DFT results

Formula, Symmetry, System, Method, Mean nearest-neighbor separation [angstrom], Film thickness (nucleus to nucleus) [angstrom], Minimum nearest-neighbour distance [angstrom]
Fe2Co3Ga (10-10), P-3m1, 3.4 Å thick layer, DFT-r2SCAN, 2.349, 2.440, 2.224